First-principles data

With r²SCAN, we obtain for an In atom (bonded to 6 O; 3.89 Å from the defect) at an O vacancy holding two H (charge 0; as two H on metals; the missing O was bonded to 2 In and 1 Zn; nearest metals In at 2.1 Å, In at 2.1 Å, Zn at 2.2 Å, In at 3.2 Å and Zn at 3.2 Å) in amorphous indium gallium zinc oxide with an atomic ratio of In:Ga:Zn = 5:1:3 (remark: not checked against measurements; a learned potential made the glass; with the core hole its sign may differ) an initial-state In 1s binding-energy shift (relative to its element's mean in the defect-free film) of -0.23 eV and an initial-state In 1s binding-energy shift (relative to the same atom without the defect) of -0.06 eV.
With HSE06 on r2SCAN+rVV10 geometries, we obtain for vacancy-compensated Fe-doped Pca2₁ HfO2, Fe on 12.5% of cation sites and vacancies on 3.12% of O sites (fully relaxed, one Hf28Fe4O62 SQS, uniform shift-across (SA) switching path through Pbcm, O passing through the cation planes) (remark: includes an atom's hop to another site) a computed band gap (at the transition state) of 3.6 eV.
Calculations on one Na atom on free-standing pristine monolayer h-BN, at 4% biaxial tension with HSE06+rVV10 on r2SCAN+rVV10 geometries (remark: the same calculation in r2SCAN+rVV10 missed its lab check) yield a binding energy (at its deepest site, against the free atom, positive if bound) of 0.14 eV and an energy relative to the free atom (at the transition state for passing through) of 8.26 eV.
Calculations on a surface O atom (bonded to H and Si, and to Hf of the adsorbate; level with the adsorbate-free surface's top heavy atom) beside intact adsorbed Hf(OEt)4 on SiO2(101) (α-cristobalite, single SiOH: 4.9 nm⁻²) (coverage 0.61 × 10¹⁴ cm⁻²) with r2SCAN ΔSCF on r2SCAN+rVV10 geometries (remark: its lab check passed, but had no case like this; at best metastable, as a reacted form is lower) yield a core-level O 1s binding energy (from the vacuum level of the adsorbate-free surface, calibrated to one measured line) of 538.81 eV, a core-level O 1s binding-energy shift (relative to the substrate's own line) of 0.84 eV, an initial-state part of the O 1s shift (relative to the substrate's own line) of 0.72 eV and a final-state (screening) part of the O 1s shift (relative to the substrate's own line) of 0.12 eV.
With PBEsol (partly with r2SCAN force constants) + T-matrix and Boltzmann transport, we obtain for the aluminum monovacancy (V_Al) in zinc-blende AlAs (N_defect = 1e20 cm^-3, charge state -3, free-carrier scattering omitted) (remark: the same calculation in r2SCAN missed its lab check on dopants that give free carriers; the defect's scattering is probably a little low; the change in the bonds probably reaches beyond the atoms calculated; a lower structure may have been missed; this charge state may not be the stable one) a mean phonon-defect scattering rate (0.5 THz) of 0.096 ns⁻¹, a mean phonon-defect scattering rate (1 THz) of 1.9 ns⁻¹, a mean phonon-defect scattering rate (1.5 THz) of 14 ns⁻¹, a mean phonon-defect scattering rate (2 THz) of 72 ns⁻¹, a mean phonon-defect scattering rate (3 THz) of 88 ns⁻¹ and a mean phonon-defect scattering rate (4 THz) of 84 ns⁻¹.
Calculations on a Zn atom (bonded to 4 O and 1 H; to 4 O without the defect; 1.72 Å from the defect) at an O vacancy holding two H (charge 0; as two H on metals; the missing O was bonded to 1 Ga and 3 Zn; nearest metals Zn at 1.7 Å, Zn at 1.9 Å, Zn at 2.5 Å, Ga at 3.1 Å and In at 3.4 Å) in amorphous InGaZnO4 with r²SCAN (remark: such values missed their lab check; a learned potential made the glass) yield a quadrupole coupling C_Q of ⁶⁷Zn of 21.9 MHz and a field-gradient asymmetry η of 0.15.
Calculations on interstitial Sc (Sc_i) in ScAl in Pm-3m with r²SCAN (remark: not checked against measurements; its lowest form is Sc on Al's site plus Al interstitial; uses lower magnetic states in which it wasn't relaxed) yield an effective formation energy (stoichiometric crystal at 300 °C) of 3.81 eV and a binding energy (positive if they attract) (Sc on Al's site and Al interstitial) of 0.30 eV.
Calculations on the initial uptake of tricarbonyl(trimethylenemethane)ruthenium after the inhibitor 1,2,4-triazole (100 Pa; a full layer wherever it stays) on bare ruthenium(0001) versus amorphous SiO2, OH coverage 4.1 nm⁻² (precursor partial pressure 10 Pa) with transition-state theory on r2SCAN+rVV10 (no better than guessing on published processes) (remark: this method missed its lab check on sticking probabilities; first steps on ideal surfaces, not a film's selectivity; one patch of a glass that a learned potential made; the limits are for a further step that takes 1 s or no time; the reference surface relaxed to a lower form; the slab has a lower form; this approach missed its lab check on selectivity; uptake on Ru(0001) may be too high) yield a lower limit of log10 of the uptake rate on Ru(0001) over that on SiO2 (250 °C) of 0.6, a lower limit of log10 of the uptake rate on Ru(0001) over that on SiO2 (350 °C) of -1.4, a upper limit of log10 of the uptake rate on Ru(0001) over that on SiO2 (250 °C) of 2.1 and a upper limit of log10 of the uptake rate on Ru(0001) over that on SiO2 (350 °C) of 4.4.
Calculations on Au at the Hf position (Au_Hf) in monoclinic HfO2 (net magnetization 0 μB (q = -3), 1 μB (q = -4)) with HISS (remark: it has rearranged away from the named sites; one charge is never the lowest (negative U); such values missed their lab check) yield a vertical photoionization energy (electron release from charge -4) of 2.41 eV.
Calculations on SiH(NMe2)3 adsorbed on Ru(0001), with a full layer of H in fcc hollows (undissociated, 0.99 molecules/nm²) with rev-vdW-DF2 (remark: not checked against measurements) yield an adsorption energy (negative if bound) of -0.66 eV.
Calculations on the gas-phase reaction e + CF3CO → CO⁺ + CF3 + 2e (parent molecule: trifluoroacetyl radical) with ωB97M-V//ωB97X-D3(BJ) (remark: not checked against measurements) yield a thermochemical threshold energy at 0 K of 14.49 eV.
With harmonic transition-state theory on optB88-vdW//rev-vdW-DF2, we obtain for the reaction Rh(cod)(Cp)* → Rh(cyclo[CH2CH2CHCHCH2CHCHCH])(Cp)* + H* on Rh(111) precovered with 5.1 H per nm² (1.57 nm² cell, cod: 1,5-cyclooctadiene) (remark: the same calculation in rev-vdW-DF2 missed its lab check on clean surfaces' barriers; may be too fast, as any rise to the separated fragments isn't counted) a log10 of the forward rate constant in s⁻¹ (200 °C) of 6.9, a log10 of the forward rate constant in s⁻¹ (300 °C) of 8.0 and a log10 of the forward rate constant in s⁻¹ (400 °C) of 8.9.
Calculations on CO2 adsorbed on the clean m-ZrO2(-111) surface (undissociated, 0.75 molecules/nm²) with r2SCAN+rVV10 yield a deformation energy of the surface of 1.84 eV, a deformation energy of the adsorbate of 2.79 eV, an interaction energy of the deformed adsorbate and surface of -6.02 eV, a nonlocal dispersion term of the adsorption energy of -0.27 eV, a zero-point energy change on adsorption of 0.07 eV and a highest harmonic wavenumber of the adsorbate of 1560 cm-1.
Calculations on an In atom (bonded to 6 O; 2.50 Å from the defect) at an O vacancy holding two H (charge +2; as one H on metal and a hydroxyl; the missing O was bonded to 4 In; nearest metals In at 2.1 Å, In at 2.2 Å, In at 2.3 Å, In at 2.3 Å and In at 3.4 Å) in amorphous indium gallium zinc oxide with an atomic ratio of In:Ga:Zn = 10:1:1 with HSE06 on r2SCAN geometries (remark: such values missed their lab check, which had only other elements; a learned potential made the glass) yield a quadrupole coupling C_Q of ¹¹⁵In of -230 MHz.
With r²SCAN, we obtain for NiAl in Pm-3m (tensile loading in the [100] direction, uniaxial stress state) (remark: past the first instability in r2SCAN) a distance between the Ni-Ni neighbours that the load stretches most (at 55% tensile strain) of 4.434 Å, a distance between the Ni-Ni neighbours that the load stretches most (at 57.5% tensile strain) of 4.505 Å, a distance between the Ni-Ni neighbours that the load stretches most (at 60% tensile strain) of 4.577 Å, a distance between the Ni-Ni neighbours that the load stretches most (at 62.5% tensile strain) of 4.648 Å, a distance between the Ni-Ni neighbours that the load stretches most (at 65% tensile strain) of 4.720 Å and a distance between the Ni-Ni neighbours that the load stretches most (at 67.5% tensile strain) of 4.791 Å.
Calculations on the second transition state in the aqueous cleavage of the Ge-N bond of Ge(OH)3-NH2 (a cluster model of the oxidised surface of a nitride of Ge) by H3PO4 (3 further explicit waters, etchant at 1 mol/L, associative path; at this point: Ge-N breaks) with B3LYP-D4/C-PCM yield a Ge-N distance (bond to the leaving group) of 3.002 Å and a magnitude of the imaginary frequency of 143 cm-1.
With r2SCAN with HSE06 band edges + a polaron self-interaction correction, we obtain for Nb on Ti's site in rutile TiO2 in P42/mnm (remark: such peaks were too low in GaN; this method missed its lab check on levels) an emission peak if radiative (hole capture at charge 0) of 2.55 eV.
Calculations on a surface Ni atom (bonded to 5 Si, and to Al of the adsorbate; 0.1 Å below the adsorbate-free surface's top heavy atom) beside reacted AlMe2Cl (split into CH3AlCl (on Ni and Si) and CH3 (on Si)) on bare NiSi(010), in the setting Pnma, whose b is the shortest axis (coverage 0.89 per nm²) with r2SCAN ΔSCF on r2SCAN+rVV10 geometries (remark: its lab check passed, but had no case like this; the thin slab distorts; the surface is metastable, as it has a lower form; other products may be lower) yield a core-level Ni 2p3/2 binding-energy shift (relative to the substrate's own line) of -0.44 eV, an initial-state part of the Ni 2p3/2 shift (relative to the substrate's own line) of -0.48 eV and a final-state (screening) part of the Ni 2p3/2 shift (relative to the substrate's own line) of 0.04 eV.
Calculations on the aqueous reaction H2O2 + Ge(SiH3)3(OSiH3) → H2O + Ge(SiH3)2(OSiH3)2 (undissociated molecules at 1 mol/L in pure water, no explicit solvent) with ωB97M-V/C-PCM//B3LYP-D4 (remark: checked against only a few measurements) yield a Gibbs energy of reaction at 25 °C of -438.9 kJ/mol.
Calculations on O adatom on a freestanding TiS3 monolayer with HSE06 (remark: the same atoms are lower as another defect; such sites, shapes and spins missed their lab check) yield a net spin moment (charge +1) of 1 μB, a distance from the O atom to its nearest neighbour, S (charge +1) of 1.47 Å, a Bader charge of the O atom (charge +1) of -1.15 e, a net spin moment (charge 0) of 0.0 μB, a distance from the O atom to its nearest neighbour, S (charge 0) of 1.47 Å and a height of the O atom above the sheet's outer atomic plane (charge 0) of 1.23 Å.
With optB88-vdW//rev-vdW-DF2, we obtain for TiI3 on N/Ti-terminated TiN(100) (remark: the same calculation in rev-vdW-DF2 missed its lab check) an adsorption energy (negative if bound) of -3.65 eV and a formation energy (against Ti(s), HI(g) and H2(g)) of -6.28 eV.
Calculations on solute N at the Σ9 (111)/(-1-15) asymmetric grain boundary ([1-10] tilt axis) in fcc copper (A = 1.00 nm² per solute) with PBEsol (remark: only its sign in r2SCAN was checked against measurements) yield a Rice-Wang change in the work of separation per solute atom (negative if embrittling) (solute at its most stable site on either fracture surface) of -1.12 eV.
With LAK on r2SCAN geometries, we obtain for an In atom (bonded to 5 O; 3.81 Å from the defect) at an O vacancy holding one H (charge +1; as H on metal; the missing O was bonded to 3 In and 1 Ga; nearest metals Ga at 2.0 Å, In at 2.3 Å, In at 2.4 Å, In at 2.5 Å and In at 2.9 Å) in amorphous indium gallium zinc oxide with an atomic ratio of In:Ga:Zn = 3:1:1 (remark: such values missed their lab check, which had only other elements; a learned potential made the glass) a quadrupole coupling C_Q of ¹¹⁵In of 166 MHz.
Calculations on the gas-phase reaction CH3CH2SH + Si(OCH3)(OSiH3)3 → CH3OH + Si(OSiH3)3(SCH2CH3) (second reactant: a molecular model of a methoxy group; surface modeled: silica) with transition-state theory with Eckart tunneling on PBE0-D3(BJ)//ωB97X-D3(BJ) (remark: not checked against measurements) yield a log10 of the rate constant in cm³ molecule⁻¹ s⁻¹ (100 °C, high-pressure limit) of -32.6, a log10 of the rate constant in cm³ molecule⁻¹ s⁻¹ (200 °C, high-pressure limit) of -29.3, a log10 of the rate constant in cm³ molecule⁻¹ s⁻¹ (300 °C, high-pressure limit) of -27.1 and a log10 of the rate constant in cm³ molecule⁻¹ s⁻¹ (400 °C, high-pressure limit) of -25.5.
With rev-vdW-DF2//r2SCAN+rVV10, we obtain for Hf(NMe2)4 adsorbed on bare wurtzite ZnO(10-10) (coverage 0.54 per nm², intact) (remark: not checked against measurements) an adsorption energy (negative if bound) of -3.34 eV.
Calculations on interstitial oxygen in amorphous indium gallium zinc oxide (In:Ga:Zn = 1:3:2) (site of a peroxide dumbbell at defect charge 0, one O lying 1.87 Å from Ga and 2.06 and 2.44 Å from two Zn, its partner 1.94 and 1.99 Å from two Zn) with HSE06 (remark: a learned potential made the glass; not checked against measurements, and a related check on crystals missed; a single hole may be bound too weakly; one site in one model) yield a transition level below conduction band (0/-1) of 0.42 eV, a transition level below conduction band (-1/-2) of 1.75 eV, a transition level above valence band (0/-1) of 2.42 eV and a transition level above valence band (-1/-2) of 1.09 eV.
Calculations on an O atom (bonded to 1 Ga at 1.88 Å, 2 Zn at 1.99 to 2.13 Å and 1 Al at 2.04 Å; 2.9 Å from the defect's centre; 2.1 Å into the amorphous InGaZn4O7 from the interface) at N on O's site with added H (charge 0; 1.7 Å into the amorphous InGaZn4O7 from the interface) in a stack of amorphous Al2O3 on amorphous InGaZn4O7 with r2SCAN ΔSCF on HSE06 geometries (remark: atoms' shifts narrowly missed their lab check; one small model of the interface; a lower structure may be missing) yield a core-level O 1s binding-energy shift (relative to the mean line inside the amorphous InGaZn4O7 without the defect) of 0.80 eV.
With HSE06 on r2SCAN geometries, we obtain for an In atom (bonded to 6 O; 3.31 Å from the defect) at interstitial H (charge -1; as H on metal; nearest metals Zn at 1.6 Å, Zn at 1.7 Å, Zn at 2.6 Å, Zn at 2.6 Å and Zn at 2.8 Å) in a-In-Zn-O (cation ratio In:Zn = 1:3) (remark: such values missed their lab check, which had only other elements; a learned potential made the glass; usually not the lowest form at this charge; includes a lasting rearrangement of the glass) a quadrupole coupling C_Q of ¹¹⁵In of 148 MHz.
Calculations on AlH(CH3)Cl on Al/Sc-terminated Al3Sc(111) with r2SCAN+rVV10//rev-vdW-DF2 (remark: the same calculation in rev-vdW-DF2 missed its lab check on binding energies; some starts fell apart, so it may be short-lived) yield a harmonic free energy of adsorption at 10 Pa (200 °C) of -0.56 eV, a harmonic free energy of adsorption at 10 Pa (300 °C) of -0.29 eV and a harmonic free energy of adsorption at 10 Pa (400 °C) of -0.03 eV.
With CCSD(T) with measured sublimation enthalpies and rev-vdW-DF2's formation energy of the solid, we obtain for the reaction MoO2Cl2(g) + 5 SiH2I2(g) → MoSi2(s) + SiCl2(g) + 2 SiO(g) + 5 H2(g) + 10 I(g) a reaction enthalpy at 298 K of 17.40 eV.
Calculations on the gas-phase dissociation Et2S → CH3CH2SCH2 + CH3 (parent molecule: diethyl sulfide) with ωB97M-V//ωB97X-D3(BJ) (remark: not checked against measurements) yield a bond dissociation energy at 0 K of 3.45 eV.
Calculations on a Si-site vacancy complexed with an O-site vacancy (V_Si–V_O) in sinoite (Si2N2O) (charge -1, spin 1/2, about C1 symmetry, nucleus: Si with 3 N at 1.63 to 1.78 Å and 1 O at 1.67 Å, 4.45 Å from the atom with the most spin) with DD-PBE0 on HSE06 geometries yield a net spin on the atom (in its Voronoi cell) of 0.004 electrons.